DFT results

Formula & Space group & System & Functional & Remark & Result \\
\hline
VW(100) & P4/nmm & film 9.2 angstroms in thickness & PBEsol & - & surface energy 3.7 J/m2 \\
Rh$_2$Ni$_5$Al$_7$ & P2/m & - & LDA & - & density of states within about 0.4 eV of the Fermi level 0.434 states/eV per atom \\
CdSnS$_2$(11$\bar{2}$0) & P6$_3$mc & film 4.0 angstroms in thickness & r2SCAN+SOC & doubtful: it includes the strain energy of another functional's geometry & surface energy 0.2 J/m2 \\
Sr$_3$Cd$_2$P$_4$(010) & C2/m & film 4.3 angstroms in thickness & HSE06 & - & electron affinity 2.4 eV \\